First-principles data

Crystal  System  Method  Remark  Nuclear quadrupole coupling constant C_Q of ¹⁷O [MHz]
amorphous InGaZnO4 of low density (5.24 g/cm³)  O atom (bonded to 1 In and 2 Zn; to 2 In and 2 Zn without the defect; 3.08 Å from the defect) at an O vacancy (charge +2; the missing O was bonded to 3 In and 1 Zn; nearest metals In at 2.4 Å, In at 2.6 Å, Zn at 2.8 Å, In at 3.2 Å and Zn at 3.3 Å)  LAK on r2SCAN geometries  such values missed their lab check; a learned potential made the glass; includes a lasting rearrangement of the glass  4.35
amorphous Ga$_{2}$O$_{3}$  O atom (bonded to 3 Ga at 1.85 to 1.94 Å), defect-free quenched configuration #2  LAK on r2SCAN geometries  such values missed their lab check; a learned potential made the glass  5.07
amorphous In-Ga-Zn oxide (In:Ga:Zn = 2:1:2)  O atom (bonded to 1 In, 1 Ga and 1 Zn; 3.52 Å from the defect) at an O vacancy (charge +2; the missing O was bonded to 3 In; nearest metals In at 2.2 Å, In at 2.9 Å, In at 3.0 Å, Zn at 3.1 Å and Ga at 3.6 Å)  LAK on r2SCAN geometries  such values missed their lab check; a learned potential made the glass  3.68